Calculated properties

Compound & Space group & Theory & Result \\
\hline
BaCu₂P₂Se₆ & P1̄ & r2SCAN+SOC & spin-splitting energy ΔE (VB) 0.00 meV; valence-band spin-splitting coefficient α 0.00 eV Å; conduction-band spin splitting 0.00 meV; spin-splitting coefficient αCB 0.00 eV Å \\
In₄LaMgO₈ & R3m & DFT-r2SCAN & heat of formation -2.20 eV atom⁻¹ \\
Y6P5 & C2/m & DFT-r2SCAN & Fermi-level density of states 0.24 per eV per atom \\
GaMg₃Sr₄ & P4/mmm & DFT-r2SCAN & heat of formation -0.14 eV atom⁻¹ \\